Relaxed structures from a DFT study of these cases:
- C on O's site with added H near the interface of amorphous Al2O3 on amorphous InGa3Zn2O8
- C on O's site near the interface of amorphous Al2O3 on amorphous InGa3Zn2O8

They can include metastable forms and reference structures, such as a clean host or a free molecule. Learned potentials proposed many of the starting structures, and made any amorphous part.

A periodic cell (Al52CGa30In10O157Zn20, charge +3, net moment 1 μB), relaxed in r2SCAN:
270
Lattice="11 0 0 0 11 0 0 0 25.3497" pbc="T T T"
Ga 8.284 3.948 0.216
O 7.845 9.416 0.204
O 0.269 9.929 0.291
In 2.482 3.912 0.408
O 5.477 7.159 0.379
Zn 7.477 0.346 0.667
Zn 3.583 0.719 0.713
Ga 5.508 5.261 0.914
Ga 3.429 7.345 0.947
Ga 9.565 9.142 0.923
O 3.651 5.473 1.14
O 8.882 5.538 1.06
O 5.837 3.277 1.181
O 1.522 7.753 1.167
In 10.958 6.227 1.253
O 8.995 2.908 1.579
O 2.998 2.344 1.687
Zn 10.928 2.898 1.716
O 0.367 1.023 1.772
O 3.282 10.145 1.75
Zn 1.439 9.714 1.906
O 8.981 10.599 2.122
O 6.261 0.42 2.206
O 0.743 4.511 2.344
O 9.854 7.84 2.324
Ga 6.067 2.177 2.61
O 6.01 5.61 2.722
Zn 8.258 6.492 2.685
O 3.973 7.841 2.703
O 7.196 8.099 2.912
Ga 10.293 0.404 3.16
Zn 8.704 3.827 3.204
Ga 5.626 7.356 3.365
Ga 2.832 2.064 3.468
Ga 3.879 9.949 3.454
In 7.298 10.076 3.461
O 0.39 9.871 3.622
O 4.661 2.628 3.842
Zn 4.786 4.657 3.842
O 0.93 6.765 3.847
O 7.339 2.587 3.871
Ga 10.695 8.115 3.963
Ga 1.264 4.869 4.08
O 2.901 0.409 4.176
Zn 2.783 7.178 4.176
O 10.07 1.903 4.27
O 8.726 5.378 4.251
O 5.436 9.784 4.423
O 1.775 3.008 4.603
O 3.126 5.282 4.64
O 8.687 10.748 4.909
O 2.961 8.923 4.963
Ga 8.348 1.621 5.117
Zn 1.628 10.358 5.138
O 5.227 7.255 5.174
Ga 5.466 2.55 5.548
O 5.924 4.339 5.585
O 10.084 8.089 5.668
Zn 10.75 2.973 5.847
O 0.554 4.784 5.842
O 6.641 1.201 5.921
Ga 4.562 8.845 5.957
In 7.867 5.063 6.16
O 8.774 2.943 6.442
Zn 4.81 5.877 6.389
In 2.481 3.923 6.511
Zn 10.825 6.435 6.63
In 9.216 9.671 6.693
O 4.076 2.459 6.777
O 0.823 10.323 6.842
O 4.495 10.471 6.993
Ga 6.29 10.872 7.122
O 7.176 9.286 7.242
O 1.012 2.563 7.476
O 9.236 5.814 7.469
O 6.372 6.05 7.607
O 1.349 7.142 7.628
O 3.661 5.13 7.748
O 4.244 8.071 7.745
Zn 1.657 0.738 7.781
O 9.107 0.381 7.99
Ga 1.002 8.851 8.004
In 8.145 2.239 8.406
O 6.223 1.135 8.543
Ga 4.529 1.917 8.48
O 10.197 9.01 8.572
Zn 2.958 6.729 8.734
In 6.267 7.852 8.707
Ga 3.932 9.781 8.688
Ga 5.585 4.89 8.905
O 3.193 0.788 9.011
O 7.237 4.014 9.056
Zn 8.887 5.13 9.209
Ga 0.444 2.732 9.251
O 2.195 9.458 9.276
O 9.727 3.227 9.558
O 4.668 3.361 9.617
O 0.411 0.876 9.726
O 5.475 9.563 9.725
Ga 9.775 10.885 9.694
O 4.91 6.34 9.925
O 7.849 7.39 9.969
Ga 9.585 7.932 9.954
O 1.722 3.828 10.053
Zn 6.6 0.02 10.246
O 10.105 6.229 10.404
O 8.302 0.926 10.46
Zn 2.078 0.107 10.58
O 2.112 6.953 10.673
Ga 3.368 3.608 10.84
O 9.905 9.489 11.02
O 5.057 0.876 11.16
In 0.781 5.388 11.234
In 9.036 2.569 11.652
Zn 7.923 6.342 11.689
Ga 4.523 6.509 11.736
Ga 2.147 8.308 11.93
O 2.775 10.041 11.973
C 4.898 1.61 12.14
O 10.944 3.434 12.085
O 8.202 4.471 12.128
O 3.571 4.926 12.08
O 3.822 2.34 12.244
O 6.173 6.88 12.417
Ga 0.813 1.688 12.469
O 10.158 0.94 12.807
O 3.664 7.68 12.937
Ga 9.9 9.176 12.858
O 8.509 7.942 12.975
O 0.609 8.286 13.042
Zn 4.254 9.734 13.17
O 0.672 5.575 13.305
Ga 6.157 2.003 13.619
O 7.995 2.109 13.621
Ga 6.781 8.15 13.605
Zn 4.106 4.151 13.759
Al 7.867 4.164 13.835
O 6.137 9.966 13.773
O 6.035 3.823 13.855
Al 0.178 3.997 13.918
O 1.336 2.589 13.956
Al 0.713 7.006 14.295
O 9.749 10.004 14.496
Ga 9.4 0.903 14.607
O 9.528 3.978 14.606
O 7.56 5.67 14.799
O 3.376 9.302 14.881
O 4.217 5.721 15.094
Al 3.793 7.54 15.093
O 5.46 1.371 15.239
O 5.812 7.589 15.154
O 2.114 6.806 15.285
O 10.355 7.213 15.365
Al 6.289 10.798 15.396
O 3.296 3.412 15.494
Al 5.922 5.715 15.623
Al 1.5 2.453 15.749
O 0.874 4.242 15.724
Al 8.803 6.455 15.826
Al 2.252 10.243 15.766
O 7.941 0.29 15.863
O 10.528 1.858 15.873
Al 2.551 5.106 15.851
Al 10.008 8.934 15.924
O 2.342 0.936 15.978
O 8.337 8.21 16.148
O 0.694 9.543 16.21
Al 4.745 2.702 16.269
Al 9.764 3.468 16.388
O 5.817 4.1 16.563
O 5.676 9.707 16.602
Al 6.674 8.184 16.762
O 8.102 2.765 16.945
O 9.004 5.09 16.959
O 4.006 7.649 17.092
O 6.755 6.343 17.196
Al 7.352 4.311 17.414
Al 7.952 1.095 17.481
O 2.871 10.13 17.494
O 2.61 5.226 17.612
O 4.321 1.914 17.75
O 1.59 2.545 17.728
Al 4.361 9.264 17.694
Al 2.699 1.039 17.973
Al 1.098 9.512 17.992
O 10.374 3.425 18.178
Al 2.908 6.849 18.243
O 10.29 9.05 18.311
O 6.558 0.518 18.388
O 9.426 0.751 18.416
Al 1.246 4.28 18.382
O 1.487 7.86 18.383
Al 10.959 1.764 18.502
O 6.885 8.486 18.513
O 0.982 0.213 18.567
O 0.177 5.677 18.6
Al 9.526 4.986 18.973
Al 7.303 6.781 18.951
Al 10.782 7.359 19.047
O 7.598 4.641 19.119
O 9.038 6.784 19.094
Al 5.179 1.43 19.28
O 4.665 9.382 19.413
Al 9.531 10.264 19.404
Al 6.439 9.907 19.622
O 3.386 0.815 19.709
O 3.602 6.709 19.86
O 1.949 4.215 20.093
O 6.083 6.311 20.122
O 0.52 1.912 20.221
O 6.04 2.764 20.191
O 8.068 10.19 20.288
Al 1.072 0.185 20.483
Al 6.246 4.55 20.518
O 2.056 9.681 20.493
O 5.69 0.326 20.679
O 9.883 4.677 20.703
O 0.18 7.431 20.769
Al 3.788 10.296 20.767
O 10.516 10.384 20.814
Al 3.016 5.415 20.879
Al 5.045 7.515 20.952
Al 1.353 3.003 21.265
O 6.34 8.751 21.263
O 4.454 4.509 21.402
Al 6.685 1.645 21.543
Al 1.725 8.158 21.531
Al 0.13 5.778 21.618
O 3.668 8.472 21.8
O 8.338 2.355 21.939
Al 7.698 9.644 21.935
O 7.249 4.842 22.027
O 1.922 6.289 21.954
Al 8.912 4.184 22.112
O 1.092 0.426 22.273
O 2.732 2.435 22.263
O 0.54 4.015 22.424
O 3.938 10.949 22.541
Al 4.208 3.296 22.648
Al 10.686 10.237 22.618
O 9.169 9.08 22.745
O 7.144 0.155 22.809
O 5.162 6.717 22.764
O 5.669 2.332 22.866
O 9.843 5.956 22.864
O 0.874 8.866 23.038
Al 2.531 0.841 23.085
Al 6.592 5.85 23.326
Al 4.251 8.098 23.435
Al 5.443 10.953 23.516
Al 8.709 1.69 23.556
Al 9.319 7.474 23.55
O 10.055 0.567 23.915
O 9.311 3.591 23.908
O 7.599 7.186 23.932
O 5.503 9.237 24.03
Al 0.069 4.011 24.088
O 4.102 3.525 24.4
O 2.942 8.035 24.58
O 2.144 0.579 24.739
O 6.616 4.673 24.719
Al 5.741 2.628 24.771
Al 1.101 8.426 24.781
O 7.554 1.995 24.883
O 5.184 0.895 24.983
O 0.934 5.221 25.006
O 10.316 7.739 24.994
Al 6.646 8.271 25.002
O 0.59 2.651 25.099
Al 0.446 0.792 25.271

A periodic cell (Al52CGa30In10O157Zn20, charge +1, net moment 1 μB), relaxed in r2SCAN:
270
Lattice="11 0 0 0 11 0 0 0 25.3497" pbc="T T T"
Ga 8.281 3.963 0.231
O 7.856 9.419 0.176
O 0.265 9.928 0.275
In 2.472 3.914 0.438
O 5.47 7.16 0.358
Zn 7.547 0.366 0.694
Zn 3.583 0.702 0.722
Ga 5.5 5.266 0.923
Ga 9.564 9.132 0.919
O 8.889 5.549 1.044
Ga 3.417 7.359 0.956
O 3.645 5.485 1.127
O 5.835 3.279 1.178
O 1.514 7.76 1.157
In 10.97 6.222 1.273
O 8.994 2.904 1.568
O 3.002 2.326 1.68
Zn 10.924 2.871 1.746
O 3.277 10.103 1.715
O 0.353 0.995 1.785
Zn 1.418 9.739 1.915
O 8.975 10.603 2.093
O 6.261 0.416 2.177
O 0.787 4.481 2.311
O 9.846 7.835 2.309
Ga 6.057 2.168 2.608
O 5.998 5.617 2.724
Zn 8.247 6.471 2.693
O 3.963 7.83 2.712
O 7.186 8.095 2.88
Ga 10.26 0.385 3.199
Zn 8.745 3.765 3.248
Ga 5.623 7.365 3.391
Ga 3.855 9.896 3.436
Ga 2.837 2.046 3.467
In 7.279 10.074 3.459
O 0.381 9.856 3.621
O 4.657 2.606 3.841
O 0.922 6.738 3.788
O 7.331 2.566 3.864
Zn 4.796 4.644 3.864
Ga 10.693 8.095 3.955
O 2.884 0.372 4.129
Ga 1.273 4.838 4.071
O 10.039 1.953 4.236
O 8.718 5.357 4.241
Zn 2.769 7.16 4.207
O 5.419 9.739 4.393
O 1.774 2.987 4.587
O 3.117 5.269 4.626
O 8.739 10.754 4.844
O 2.95 8.908 4.973
Ga 8.327 1.609 5.134
O 5.209 7.239 5.189
Zn 1.631 10.367 5.16
Ga 5.454 2.516 5.561
O 5.911 4.31 5.579
O 10.036 8.035 5.634
O 0.534 4.762 5.816
O 6.617 1.136 5.885
Zn 10.732 2.948 5.874
Ga 4.556 8.842 5.985
In 7.852 5.054 6.162
Zn 4.795 5.852 6.401
O 8.745 2.929 6.452
In 2.455 3.886 6.534
Zn 10.8 6.403 6.617
In 9.193 9.639 6.662
O 4.061 2.437 6.775
O 0.74 10.288 6.807
O 4.485 10.462 7.013
O 7.131 9.23 7.165
Ga 6.292 10.852 7.163
O 1 2.523 7.451
O 9.222 5.795 7.477
O 6.356 6.018 7.611
O 1.323 7.111 7.597
O 3.641 5.116 7.75
O 4.222 8.059 7.759
Zn 1.558 0.635 7.905
O 8.954 0.329 7.966
Ga 0.969 8.819 7.983
In 8.119 2.247 8.439
O 6.198 1.147 8.542
Ga 4.488 1.896 8.486
O 10.157 8.989 8.55
Zn 2.934 6.724 8.717
In 6.243 7.84 8.694
Ga 3.884 9.793 8.731
Ga 5.565 4.871 8.93
O 3.18 0.763 9.067
O 7.22 4.017 9.121
Ga 0.426 2.716 9.23
Zn 8.874 5.129 9.223
O 2.137 9.453 9.235
O 0.336 0.848 9.578
O 9.72 3.245 9.563
O 4.631 3.343 9.624
Ga 9.735 10.874 9.646
O 5.486 9.575 9.694
O 4.913 6.332 9.94
Ga 9.552 7.93 9.943
O 1.709 3.845 9.995
O 7.82 7.375 9.969
Zn 6.604 0.023 10.242
O 10.085 6.242 10.429
O 8.3 0.946 10.466
O 2.137 6.93 10.66
Zn 2.136 0.377 10.808
Ga 3.317 3.561 10.845
O 9.854 9.491 11.005
O 5.098 0.902 11.191
In 0.777 5.381 11.215
In 9.085 2.576 11.657
Zn 7.905 6.317 11.67
Ga 4.5 6.482 11.742
O 2.99 9.944 11.8
Ga 2.181 8.318 11.868
O 10.965 3.492 12.084
O 8.195 4.462 12.147
O 3.539 4.904 12.074
C 4.977 1.636 12.177
O 3.931 2.395 12.305
Ga 0.923 1.687 12.421
O 6.16 6.868 12.424
O 10.186 1.036 12.84
Ga 9.903 9.168 12.823
O 3.642 7.623 12.99
O 8.523 7.917 12.989
O 0.649 8.329 13.017
Zn 4.295 9.717 13.15
O 0.719 5.596 13.309
Ga 6.793 8.135 13.598
Ga 6.197 2.025 13.663
O 8.021 2.161 13.691
Zn 4.092 4.128 13.747
O 6.165 9.954 13.789
O 6.038 3.846 13.92
Al 0.193 4.013 13.885
Al 7.889 4.159 13.853
O 1.324 2.617 13.97
Al 0.753 7.036 14.263
O 9.749 10.021 14.454
Ga 9.439 0.942 14.59
O 9.56 4.031 14.621
O 7.572 5.666 14.818
O 3.382 9.317 14.87
Al 3.79 7.533 15.026
O 4.209 5.713 15.096
O 5.819 7.575 15.151
O 5.48 1.369 15.266
O 2.114 6.827 15.31
O 10.374 7.235 15.318
Al 6.319 10.796 15.402
O 3.295 3.413 15.513
Al 5.919 5.696 15.607
Al 1.501 2.469 15.742
O 0.872 4.258 15.774
Al 8.842 6.454 15.794
Al 2.252 10.249 15.757
O 7.97 0.294 15.87
O 10.544 1.874 15.911
Al 2.551 5.117 15.859
Al 10.004 8.947 15.856
O 2.335 0.942 15.985
O 8.354 8.2 16.148
O 0.679 9.559 16.207
Al 4.752 2.708 16.273
Al 9.809 3.508 16.388
O 5.817 4.102 16.591
O 5.694 9.704 16.601
Al 6.677 8.167 16.753
O 8.129 2.797 16.943
O 9.03 5.124 16.972
O 4.023 7.652 17.095
O 6.752 6.335 17.205
Al 7.367 4.341 17.407
Al 7.972 1.122 17.47
O 2.869 10.131 17.486
O 2.623 5.237 17.624
O 1.6 2.551 17.742
Al 4.364 9.268 17.676
O 4.324 1.913 17.75
Al 2.7 1.044 17.968
Al 1.09 9.519 17.986
O 10.392 3.447 18.192
Al 2.919 6.864 18.238
O 6.576 0.537 18.381
O 9.432 0.772 18.428
Al 1.246 4.293 18.372
O 1.496 7.873 18.386
O 10.306 9.063 18.358
Al 10.971 1.777 18.49
O 6.895 8.488 18.508
O 0.987 0.218 18.569
O 0.186 5.698 18.611
Al 9.537 5.002 18.977
Al 7.31 6.785 18.95
O 7.611 4.648 19.121
O 9.043 6.795 19.123
Al 10.787 7.378 19.062
Al 5.188 1.437 19.271
O 4.668 9.399 19.397
Al 9.536 10.286 19.414
Al 6.445 9.912 19.606
O 3.385 0.824 19.708
O 3.605 6.719 19.863
O 1.945 4.226 20.095
O 6.086 6.313 20.12
O 0.524 1.919 20.22
O 6.046 2.769 20.189
O 8.067 10.199 20.287
Al 1.078 0.196 20.485
Al 6.255 4.553 20.515
O 2.063 9.691 20.503
O 5.689 0.331 20.666
O 9.894 4.677 20.705
O 0.192 7.438 20.782
Al 3.797 10.31 20.758
O 10.516 10.407 20.826
Al 3.017 5.421 20.874
Al 5.048 7.513 20.955
Al 1.354 3.01 21.265
O 6.341 8.752 21.252
O 4.454 4.514 21.395
Al 6.683 1.648 21.548
Al 1.735 8.168 21.539
Al 0.138 5.782 21.623
O 3.674 8.473 21.804
O 8.339 2.361 21.941
Al 7.694 9.649 21.932
O 7.252 4.849 22.026
O 1.93 6.291 21.96
Al 8.918 4.201 22.115
O 1.098 0.44 22.274
O 2.736 2.444 22.261
O 0.541 4.017 22.432
O 3.942 10.957 22.533
Al 10.689 10.25 22.625
Al 4.207 3.311 22.654
O 9.168 9.086 22.738
O 7.122 0.154 22.796
O 9.831 5.963 22.85
O 5.165 6.714 22.757
O 5.673 2.357 22.861
O 0.878 8.879 23.037
Al 2.537 0.85 23.089
Al 6.593 5.85 23.331
Al 4.254 8.088 23.442
Al 9.316 7.48 23.548
Al 5.439 10.948 23.523
Al 8.723 1.721 23.564
O 10.053 0.576 23.91
O 9.314 3.596 23.906
O 7.596 7.191 23.924
O 5.501 9.235 24.028
Al 0.075 4 24.1
O 4.096 3.539 24.401
O 2.937 8.03 24.572
O 2.141 0.579 24.737
O 6.617 4.677 24.719
Al 5.735 2.631 24.773
Al 1.098 8.427 24.782
O 7.549 1.992 24.875
O 5.155 0.91 24.962
O 0.931 5.222 25.001
O 10.321 7.735 24.98
Al 6.648 8.274 25.007
O 0.583 2.64 25.108
Al 0.446 0.787 25.284

A periodic cell (Al52CGa30In10O157Zn20, charge +4), relaxed in r2SCAN:
270
Lattice="11 0 0 0 11 0 0 0 25.3497" pbc="T T T"
Ga 8.259 3.896 0.243
O 7.751 9.376 0.241
O 0.237 9.904 0.28
In 2.459 3.911 0.429
Zn 7.229 0.274 0.574
O 5.508 7.175 0.645
Zn 3.554 0.714 0.725
Ga 9.514 9.127 0.907
Ga 5.483 5.224 0.976
Ga 3.425 7.336 0.983
O 8.878 5.471 1.114
O 5.769 3.211 1.202
O 3.629 5.462 1.167
In 10.925 6.206 1.229
O 1.489 7.723 1.187
O 8.995 2.844 1.578
O 0.37 1.007 1.747
O 2.966 2.326 1.711
Zn 10.932 2.882 1.687
O 3.284 10.144 1.792
Zn 1.448 9.674 1.858
O 8.984 10.533 2.153
O 6.245 0.402 2.269
O 0.731 4.498 2.349
O 9.838 7.81 2.309
Ga 6.075 2.171 2.649
Zn 8.249 6.463 2.694
O 6.007 5.533 2.795
O 3.932 7.816 2.788
Ga 10.298 0.39 3.112
O 7.217 8.026 3.075
Zn 8.741 3.817 3.174
Ga 5.606 7.294 3.387
Ga 2.867 2.042 3.486
Ga 3.92 9.903 3.476
In 7.335 10.034 3.459
O 0.403 9.853 3.581
O 4.673 2.642 3.901
O 7.355 2.619 3.897
Ga 10.679 8.113 3.926
Zn 4.804 4.678 3.994
O 0.912 6.754 3.95
Ga 1.232 4.846 4.081
O 3.032 0.415 4.256
O 10.096 1.86 4.256
O 8.801 5.349 4.252
Zn 2.773 7.157 4.321
O 5.489 9.708 4.444
O 1.771 2.937 4.639
O 3.081 5.228 4.701
O 3.021 8.924 5.03
Zn 1.627 10.323 5.012
O 8.671 10.751 4.957
Ga 8.374 1.622 5.096
O 5.196 7.111 5.236
Ga 5.472 2.523 5.594
O 10.075 8.166 5.639
O 5.953 4.293 5.731
Zn 10.914 2.812 5.832
O 0.538 4.722 5.847
O 6.672 1.203 5.936
Ga 4.669 8.795 5.941
In 8.024 5.01 6.15
O 8.875 2.911 6.45
In 2.485 3.99 6.493
Zn 10.896 6.493 6.489
Zn 5.011 5.821 6.681
In 9.268 9.722 6.717
O 1.178 10.665 6.805
O 4.073 2.379 6.87
O 4.577 10.475 6.991
Zn 2.605 0.922 7.171
O 1.456 7.443 7.15
Ga 6.365 10.919 7.179
O 7.294 9.36 7.367
O 1.278 2.471 7.523
O 9.418 5.782 7.458
O 6.682 5.909 7.708
O 4.558 8.048 7.752
Ga 1.147 9.108 7.758
O 3.503 5.204 7.851
O 9.492 0.426 8.02
Zn 2.884 7.066 8.339
In 8.481 2.208 8.413
O 10.434 9.102 8.548
O 6.438 1.22 8.585
Ga 4.763 2.056 8.643
Ga 4.187 9.776 8.712
In 6.503 7.849 8.796
O 3.513 0.789 9.052
O 2.421 9.351 9.087
Ga 6.359 4.877 9.242
Zn 9.58 5.072 9.192
Ga 0.865 2.657 9.313
O 4.987 3.61 9.515
O 7.835 3.893 9.514
O 10.152 3.166 9.605
Ga 3.576 4.807 9.836
O 5.682 9.639 9.8
Ga 10.004 10.908 9.755
O 8.179 7.351 9.933
Ga 9.912 7.922 9.901
O 5.414 6.267 9.978
O 1.897 3.941 10.098
O 10.734 6.333 10.196
O 2.824 6.659 10.224
Zn 2.313 10.887 10.31
Zn 6.733 0.22 10.38
O 0.638 0.916 10.377
O 8.567 0.981 10.44
O 10.01 9.494 11.017
In 1.345 5.653 11.354
In 8.919 2.803 11.466
Ga 4.376 6.777 11.608
Zn 7.788 6.547 11.677
O 5.792 1.016 11.836
O 3.717 5.028 11.775
O 3.159 10.113 11.793
O 8.328 4.705 12.126
O 6.028 7.222 12.303
Ga 0.955 1.241 12.373
Zn 4.841 10.487 12.467
O 10.612 2.493 12.693
C 2.416 2.504 12.82
Ga 9.853 9.101 12.818
O 3.647 2.359 12.852
Ga 2.205 9.06 12.943
O 3.36 7.555 12.986
O 8.421 7.951 13.004
O 0.509 8.176 13.028
O 0.208 5.498 13.094
O 1.873 3.587 13.269
O 8.113 1.804 13.426
Ga 6.246 1.884 13.365
Zn 4.308 4.256 13.388
O 1.032 10.754 13.442
O 6.166 3.7 13.581
Ga 6.68 8.225 13.678
Al 10.98 3.884 13.814
Al 7.804 4.385 13.766
O 6.146 10.011 13.852
Al 0.445 6.845 14.217
O 9.48 10.117 14.315
O 9.332 4.02 14.6
Ga 9.119 0.93 14.731
O 7.355 5.788 14.747
O 2.83 9.242 14.736
O 4.103 5.627 14.928
Al 3.552 7.516 14.904
O 5.43 1.432 15.049
O 1.907 6.623 15.115
O 5.586 7.622 15.138
Al 1.627 10.464 15.165
O 10.134 7.245 15.314
Al 6.144 10.854 15.433
O 0.722 4.09 15.508
O 3.11 3.318 15.606
Al 5.733 5.785 15.629
O 10.396 1.887 15.744
Al 2.471 5.003 15.68
Al 8.584 6.509 15.85
Al 9.732 9.005 15.753
O 2.11 0.945 15.88
O 7.812 0.266 15.981
Al 1.451 2.514 15.969
O 8.098 8.286 16.052
O 0.327 9.704 16.114
Al 4.649 2.669 16.157
Al 9.618 3.481 16.349
O 5.709 4.108 16.452
O 5.449 9.752 16.591
Al 6.452 8.232 16.741
O 8.851 5.104 16.923
O 3.774 7.65 16.943
O 7.982 2.765 16.961
O 6.625 6.379 17.151
Al 7.206 4.313 17.386
O 2.383 5.209 17.454
O 2.656 10.183 17.469
Al 7.846 1.119 17.563
O 4.25 1.829 17.637
Al 4.076 9.27 17.594
O 1.484 2.534 17.787
Al 0.916 9.592 17.817
Al 2.592 0.964 17.936
O 10.286 3.449 18.127
Al 2.643 6.845 18.061
O 1.288 7.925 18.226
O 10.139 9.1 18.335
O 6.444 0.506 18.395
Al 1.127 4.308 18.408
O 9.312 0.82 18.491
O 6.739 8.492 18.481
O 0.826 0.223 18.607
Al 10.848 1.793 18.598
O 0.063 5.711 18.605
Al 9.406 5.027 18.95
Al 7.171 6.782 18.934
O 8.91 6.81 19.048
Al 10.654 7.429 19.014
O 7.442 4.7 19.086
Al 5.068 1.469 19.233
O 4.506 9.297 19.367
Al 9.443 10.294 19.438
Al 6.338 9.935 19.567
O 3.284 0.873 19.66
O 3.399 6.713 19.653
O 1.877 4.22 20.062
O 5.89 6.354 20.078
O 5.949 2.765 20.177
O 0.433 1.925 20.276
O 7.951 10.2 20.276
Al 0.974 0.17 20.516
Al 6.099 4.587 20.534
Al 4.806 7.739 20.498
O 5.513 0.312 20.623
O 2.041 9.721 20.583
O 9.769 4.677 20.665
O 0.097 7.46 20.73
Al 3.733 10.432 20.723
Al 2.932 5.467 20.809
O 10.419 10.387 20.855
O 6.188 8.748 21.183
Al 1.318 3.018 21.27
O 4.346 4.539 21.357
Al 1.652 8.154 21.529
Al 6.57 1.627 21.567
Al 0.033 5.79 21.571
O 3.6 8.234 21.776
O 1.811 6.272 21.901
Al 7.563 9.599 21.904
O 8.248 2.333 21.957
O 7.16 4.85 22.012
Al 8.825 4.183 22.092
O 1.007 0.432 22.31
O 2.687 2.439 22.266
O 0.455 4.021 22.391
O 3.85 10.896 22.533
Al 10.594 10.221 22.646
O 6.955 0.095 22.748
Al 4.136 3.363 22.67
O 9.046 9.063 22.74
O 9.759 5.951 22.83
O 5.6 2.399 22.863
O 0.791 8.841 23.039
Al 2.469 0.838 23.087
O 4.985 6.396 23.274
Al 6.548 5.762 23.411
Al 4.18 7.902 23.409
Al 9.244 7.46 23.545
Al 5.333 10.806 23.523
Al 8.705 1.74 23.58
O 9.986 0.546 23.936
O 9.272 3.58 23.904
O 7.548 7.126 23.973
O 5.422 9.1 24.004
Al 0.039 3.996 24.067
O 4.04 3.466 24.437
O 2.897 8.028 24.605
O 2.127 0.563 24.75
Al 5.698 2.596 24.765
O 6.628 4.599 24.8
Al 1.067 8.397 24.775
O 7.504 1.96 24.873
O 5.183 0.809 24.978
O 0.9 5.199 24.997
O 10.257 7.721 24.987
Al 6.569 8.194 25.028
O 0.558 2.631 25.072
Al 0.416 0.768 25.256
